Computed values

* Pd5Mg3 in Cmmm, No. 65: r²SCAN average QTAIM charge of Mg 1.59 e, average QTAIM charge of Pd -0.96 e